Computed values

1. Au3Cu5Sn8 (P3m1), neutral Au vacancy (site 1 of 3), 48-atom cell: BEEF-vdW N(E) within ~0.4 eV of E$_F$ 0.363 states/eV per atom
2. (100) Ag$_2$GaBO$_4$ surface (I$\bar{4}$), 7.3 Å thin film: r2SCAN+rVV10 surface energy per unit area 1.55 J m-2
3. La$_2$Ir$_5$Ni$_5$ (Pmmm): HSE03 N(E) within ~0.4 eV of E$_F$ 0.619 states/eV per atom
4. La$_2$YSb$_2$ (P4/mbm), C$_{i}$[0], 30-atom cell, chemical potentials of the pure elements: r2SCAN+SOC (remark: doubtful: it includes the strain energy of another functional's geometry) formation energy -0.71 eV